Calculated properties

According to PBEsol, PbSnPCl (space group R3m) has a heat of formation of -0.41 eV/atom.
At the MACE-MPA-0 (machine-learned potential) level, an atomically thin sheet of ordered Sb<sub>2</sub>S<sub>1.5</sub>Se<sub>1.5</sub> shows a heat of formation of -0.23 eV/atom.
At the r2SCAN level, TaSi<sub>5</sub>C<sub>6</sub> (space group P3m1) (remark: doubtful: it includes the strain energy of another functional's geometry) shows a heat of formation of -0.22 eV/atom.
According to PBEsol, TiSi<sub>3</sub>O<sub>8</sub> (space group C2) has a heat of formation of -2.91 eV/atom.
At the rev-vdW-DF2 level, B8N7Sb (space group Fmm2) shows a heat of formation of -0.41 eV/atom.
At the MACE-MPA-0 (machine-learned potential) level, ordered Ge<sub>0.125</sub>Si<sub>0.875</sub> (space group R3) shows a heat of formation of 0.15 eV/atom.
According to r2SCAN, BaAl2PbO6 (space group P4/mmm) has a heat of formation of -2.42 eV/atom.
According to MACE-MPA-0+D3(BJ) (machine-learned potential), KYTi2O6 (space group I-42m) has a heat of formation of -3.19 eV/atom.
At the PBE+U level, Ag<sub>2</sub>CoGe<sub>2</sub>O<sub>6</sub> (space group Fdd2) shows a heat of formation of -1.45 eV/atom.
According to revPBE, TiMoRe<sub>2</sub> (space group Fm-3m) has a heat of formation of -0.28 eV/atom.
According to r2SCAN, ordered Si<sub>0.5</sub>Sn<sub>0.5</sub> (space group Fm-3m) has a heat of formation of 0.44 eV/atom.
According to MACE-MPA-0+D3(BJ) (machine-learned potential), AlBNP (space group P-6m2) (remark: doubtful: it relaxed to a cell whose proportions differ from the given one's by over 8%) has a heat of formation of -0.42 eV/atom.
According to PET-OMAD-S (machine-learned potential), GeSc<sub>2</sub>Se<sub>2</sub>Te<sub>2</sub> (space group Imm2) has a heat of formation of -0.99 eV/atom.
At the r2SCAN+D3(BJ) level, Al<sub>3</sub>B<sub>5</sub>As<sub>8</sub> (space group P3m1) shows a heat of formation of 0.18 eV/atom.
At the r2SCAN level, WHfS<sub>3</sub>Se (space group P3m1) (remark: doubtful: it includes the strain energy of another functional's geometry) shows a heat of formation of -1.07 eV/atom.
At the LDA level, GeF<sub>2</sub> (space group P4<sub>2</sub>/mnm) (remark: doubtful: it includes the strain energy of another functional's geometry) shows a heat of formation of -2.08 eV/atom. In the lab, GeF2 (P212121) shows a formation enthalpy of -157.35 kcal/mol, or -2.2745 eV/atom (298 K).
According to PBE, NaSnHBr<sub>2</sub> (space group P4/mmm) has a heat of formation of -0.64 eV/atom.
According to r2SCAN, VMoN<sub>2</sub> (space group R-3m) (remark: doubtful: it includes the strain energy of another functional's geometry) has a heat of formation of -0.64 eV/atom.
According to r2SCAN+rVV10, MgGe<sub>2</sub>SnO<sub>5</sub> (space group P3m1) (remark: doubtful: it includes the strain energy of another functional's geometry) has a heat of formation of -1.53 eV/atom.
According to r2SCAN, Cu2MnGaTe4 (space group I-4) (remark: doubtful: it includes the strain energy of another functional's geometry) has a heat of formation of -0.32 eV/atom.
According to LDA, ScBN<sub>2</sub> (space group P-6m2) has a heat of formation of -0.45 eV/atom.
According to revTPSS, ZrTaSi<sub>2</sub> (space group Pmc2<sub>1</sub>) (remark: doubtful: it includes the strain energy of another functional's geometry) has a heat of formation of -0.78 eV/atom.
At the MACE-MPA-0 (machine-learned potential) level, Ge2ZrHfO6 (space group Pmm2) shows a heat of formation of -2.43 eV/atom.
At the PET-OMat-S (machine-learned potential) level, TaCrAlC (space group P6<sub>3</sub>mc) shows a heat of formation of -0.32 eV/atom.
At the PBE level, Mg<sub>4</sub>ZrN<sub>4</sub> (space group P-43m) shows a heat of formation of -0.64 eV/atom.
According to r2SCAN, YScBN3 (space group Imm2) has a heat of formation of -0.98 eV/atom.
At the vdW-DF-C09 level, Li4Fe3CoSe8 (space group R-3m) (remark: doubtful: it includes the strain energy of another functional's geometry) shows a heat of formation of -0.53 eV/atom.
At the PBEsol level, RuCo<sub>3</sub>Si<sub>8</sub> (space group C2/m) shows a heat of formation of -0.51 eV/atom.
At the r2SCAN level, ordered PbS<sub>0.9</sub>Se<sub>0.1</sub> (space group C2/m) shows a heat of formation of -0.68 eV/atom.
According to vdW-DF-C09, TiSnS4 (space group P3m1) (remark: doubtful: it includes the strain energy of another functional's geometry) has a heat of formation of -1.07 eV/atom.
At the MS2 level, SnMo<sub>3</sub>SeTe<sub>7</sub> (space group P3m1) (remark: doubtful: it includes the strain energy of another functional's geometry) shows a heat of formation of -0.24 eV/atom.
According to PBE, NaIn (space group R-3m) has a heat of formation of -0.06 eV/atom.